First-principles data

Within r2SCAN molecular dynamics, the recoil ejection of SO from the surface of monolayer of MoS2, then modified (added O: 0.7 per nm²) (kick along the outward normal to the group SO as a whole, which has 3 S-Mo bonds to the surface and whose S lies 1.47 Å below the highest atom, 1.40 nm² cell at 0 K, one trajectory after a recoil of 4.398 eV) is found to have an outward normal displacement Δz of SO at 14 fs of 0.540 angstrom, an outward normal displacement Δz of SO at 34.02 fs of 1.03 angstrom, an outward normal displacement Δz of SO at 91.02 fs of 1.52 angstrom and an outward normal displacement Δz of SO at 151.01 fs of 2.02 angstrom.